Simulation summary

Compound; Case; Theory; Remark; Energy relative to the separated atoms at R = 1.1 Å [eV]; Energy relative to the separated atoms at R = 1.2 Å [eV]; Energy relative to the separated atoms at R = 1.3 Å [eV]; Energy relative to the separated atoms at R = 1.4 Å [eV]; Energy relative to the separated atoms at R = 1.5 Å [eV]; Energy relative to the separated atoms at R = 1.6 Å [eV]
an isolated pair of neutral Kr and Os atoms; lowest electronic state found, relative to the separate atoms; scalar-relativistic MP2; "not checked against measurements; lacks spin-orbit coupling, which matters here"; 143.1; 91.54; 59.22; 38.62; 25.36; 16.78